Computed values

rock-salt YAs (Fm-3m), (100) surface, ending in YAs over YAs | r2SCAN | surface formation energy 0.74 J/m^2
WMo3Se8 (0001) (P-6m2), outermost layer Se, subsurface Mo, Se, Se, Mo, Se, Se and Mo, from the bulk band edges | r2SCAN+rVV10 | electron affinity (EA) 4.17 eV
Hf2ZrN4 (Cmcm), (011) surface, ending in N over N, Hf, N, Zr and Hf, from the bulk band edges | r2SCAN | ionization potential (IP) 5.48 eV
NbO(AsO4) (P4/n), interstitial H, in the growth that favours it most | r2SCAN with HSE06 band edges | formation energy at the VBM for charge state +1 -2.55 eV | formation energy at the VBM for charge state -1 5.03 eV
BaCO3 (Pmmn), interstitial H | r2SCAN with HSE06 band edges | (+/-) CTL above the VBM 3.43 eV | (+/-) CTL below the CBM 3.04 eV
cubic double perovskite Ba2CaOsO6 (111), outermost layer half a plane of Ca, subsurface Ba | r2SCAN | surface formation energy 1.13 J/m^2
Ba2Hf3O8 (C2/m), F_{O} defect, site 8j at 0.09 0.22 0.89, in the growth that favours it most | r2SCAN with HSE06 band edges (remark: further charges may be stable) | formation energy at the VBM for charge state +1 -4.13 eV | formation energy at the VBM for charge state 0 0.80 eV | formation energy at the VBM for charge state -1 6.54 eV
AgIn(Te0.9Se0.1)2 (I-42d), random substitutional alloy | HSE06 | calculated E_g bowing factor 0.38 eV
brannerite cadmium metavanadate, interstitial vanadium | r2SCAN with HSE06 band edges (remark: further charges may be stable) | unpaired-spin count for q = +5 0.00 | unpaired-spin count for q = +4 1 | unpaired-spin count for q = +1 4
BaBi2O6 (10-11) (P-31m), outermost layer O, subsurface O and Bi, from the bulk band edges | r2SCAN | ionization potential (IP) 7.50 eV
BaPtGa (110) (P2_13), outermost layer Ba, subsurface BaPtGa | r2SCAN | perpendicular relaxation of the outermost barium atoms away from the slab's central plane -0.15 angstrom
Y2VO4(PO4) (I-4m2), (100)-oriented surface, outermost layer O, subsurface O and Y2VO4P, from the bulk band edges | r2SCAN | ionization potential (IP) 7.84 eV
MnSnSb (Fmmm), (001) surface, ending in 2 Sn over Sb and, on the other side, ending in Sb over 2 Mn | r2SCAN | average surface energy 0.49 J/m^2 | tensile surface stress averaged over both faces and all in-plane directions 1.4 N/m
MoSi2-type Hf2Cu (I4/mmm), (001) surface, ending in Hf over Hf | r2SCAN | electron work function 3.93 eV
A15 Ta3Sn (110), outermost layer half a plane of Sn, subsurface Ta | r2SCAN | surface formation energy 2.27 J/m^2
Cu2GeSeS2 (011) (Imm2), outermost layer half a plane of Cu, subsurface Se | r2SCAN | electron work function 4.63 eV
Co2PdTe6 (P-31m) | r2SCAN+rVV10 | layer exfoliation energy 38.7 meV/Å² | exfoliation energy E_exf 167 meV/atom | monolayer DOS at E_F 0.44 per eV per atom | single-layer work function Φ 5.12 eV | monolayer thickness between outermost atomic centers 2.94 angstrom
PrTe2Se (Cmcm) | r2SCAN+rVV10 | electronic density of states N(E_F) with SO coupling 0.17 per eV per atom
gallium arsenide, Si_{Ga}–Be_{Ga} pair | HSE06 | magnetic moment (q = 0) 0 μ_B
LaPd2Ga (Pnma), neutral La vacancy, La-rich | r2SCAN | defect formation enthalpy ΔH_f 3.49 eV
Zn4V2O9 (P21), interstitial V | r2SCAN with HSE06 band edges (remark: further charges may be stable) | unpaired-spin count for q = +5 0.00 | unpaired-spin count for q = +4 1 | unpaired-spin count for q = +3 2 | unpaired-spin count for q = +2 3 | unpaired-spin count for q = +1 4
DyIrIn (P-62m), (10-10) surface, ending in Dy over Ir | r2SCAN | electron work function 3.27 eV
Ag2GaAlSe4 (I-4), Al_{Ga} defect, in the growth that favours it most | r2SCAN+rVV10 with HSE06 band edges | formation energy ΔE_f with the Fermi level at the center of the bandgap -0.02 eV
Rb3Mn2Cl7 (001) (I4/mmm), outermost layer Cl, subsurface Rb, from the bulk band edges | r2SCAN+U+rVV10 | electron affinity (EA) 1.06 eV